DFT results

r2SCAN run on cubic PtAl2 [Fm-3m, No. 225], fluorite-type, (001)[110] shear at a fixed pressure of 4 GPa, other stresses relaxed, stresses and strains counted from the 4 GPa hydrostatic state (remark: past the first instability in r2SCAN) finished: strain enthalpy at 10.5% shear strain = 28.1 meV per atom, strain enthalpy at 14% shear strain = 48.4 meV per atom, strain enthalpy at 17.5% shear strain = 72.5 meV per atom, strain enthalpy at 21% shear strain = 99.3 meV per atom, strain enthalpy at 24.5% shear strain = 129.7 meV per atom, strain enthalpy at 28% shear strain = 163.0 meV per atom
r2SCAN run on WC [P-6m2], WC-type structure, under a constant hydrostatic tension of 2 GPa, in shear on (0001) along [1-100], other stresses relaxed, stress and strain counted from the hydrostatic state finished: strain enthalpy at 1.4% shear strain = 2.0 meV per atom, strain enthalpy at 3.5% shear strain = 12.4 meV per atom, strain enthalpy at 7% shear strain = 49.1 meV per atom, strain enthalpy at 10.5% shear strain = 107.4 meV per atom, strain enthalpy at 12.2% shear strain = 143.2 meV per atom, strain enthalpy at 14% shear strain = 181.9 meV per atom
r2SCAN run on cubic CoAl [Pm-3m, No. 221], stretched along [111] with all other stress components relaxed to a constant 4 GPa hydrostatic pressure, stress and strain in excess of their hydrostatic values (remark: run without spin, though a magnetic state lies lower at the highest stress) finished: ΔH at tensile strain ε = 1% = 1.3 meV per atom, ΔH at tensile strain ε = 2.5% = 8.0 meV per atom, ΔH at tensile strain ε = 5% = 30.0 meV per atom, ΔH at tensile strain ε = 7.5% = 62.8 meV per atom, ΔH at tensile strain ε = 10% = 103.8 meV per atom, ΔH at tensile strain ε = 12.5% = 150.8 meV per atom